Within r2SCAN, the (100) surface of Sr2Cu2Ga (Immm) is found to have a specific surface energy of 0.63 J/m^2.

Within r2SCAN+rVV10, the Sr5Bi3(0001) surface (P63/mcm) is found to have an E_vac − EF of 2.02 eV.

NiCuGaGe (Pmc21) was studied in r2SCAN, where its E_f equals -0.12 eV/atom.

antiperovskite Ba3SnO was studied in r2SCAN+rVV10, where its elongation of the Wulff polyhedron equals 1, its ECS flatness equals 1, its mean surface energy of the equilibrium morphology equals 0.67 J/m^2, its E_f of a 5 nm nanoparticle equals -1.504 eV/atom and its sphericity of the Wulff shape equals 0.95.